Computed values

compound & space group & functional & remark & ΔE_mix vs. I422 In₃GaTe₄ and I422 Al₃GaTe₄ [meV/atom] \\
\hline
AlIn2GaTe4 & I422 & PET-OMat-S (machine-learned potential) & doubtful: the cell and its end members may not have kept one structure & 114.4 \\